Calculated properties

Y₃Pd₂Al (space group P4/mmm) was studied in MS-B86bl, where its D(E) averaged from about 0.2 eV below to about 0.2 eV above E_F equals 0.600 states/eV per atom.
Within HSE, Sc₅GaN₆ (010) (space group C2/m) (film thickness 9.4 Å) is found to have a valence band maximum below the vacuum level of 4.04 eV.